Simulation summary

Crystal; Space group; System; Functional; Result
Ta2N; P-31m; Zr on Ta's site; r2SCAN meta-GGA; "Bader charge of Zr 1.46 e; magnetic moment of Zr 0 μB; relaxation volume 3.2 Å³; shortest Zr-N distance 2.20 Å"
VN; P-6m2; Zr on V's site; r2SCAN meta-GGA; "Bader charge of Zr 1.91 e; magnetic moment of Zr 0 μB; relaxation volume 8.3 Å³; shortest Zr-N distance 2.15 Å; shortest Zr-V distance 2.68 Å"